Calculated properties

Crystal	Space group	Case	Theory	Typical nearest-neighbour Zn–Zn separation [Å]	Typical distance d(Zn–Ir) to the closest Ir atom [Å]	Typical nearest-neighbour Ir–Ir separation [Å]
Ir	Fm-3m	random distribution of Zn on the Ir sublattice, 5.8 per 100 lattice sites	PBEsol	3.44	2.70	2.69